Simulation summary

When a sheet of WMoTe4 (Pmn21) (1 layer) is calculated with DFT-LDA (remark: doubtful: it includes the strain energy of another functional's geometry), the heat of formation is -0.05 eV per atom. When As3 Ga2 In1 (Cmc21) is calculated with DFT (PBE) (remark: doubtful: it includes the strain energy of another functional's geometry), the heat of formation is -0.28 eV per atom.